First-principles data

SiO2 in non-crystalline form, reaction Si-O + HBr → Si-Br + H-O of one molecule with one Si-O bond, at one 1.62 Å bond picked for a low product, with the attacked Si bonded to 4 O, and the leaving O to 2 Si at an angle of 143° to the bond, in the product
functional: r2SCAN+rVV10
remark: a learned potential made the glass
distance of the departing oxygen atom from the attacked silicon atom: 3.68 Å
Si–Br_mol distance at the attacked Si: 2.19 Å
internuclear distance r from the transferred H to the Br of the attacking molecule: 3.33 Å
r(leaving O···transferred H): 0.97 Å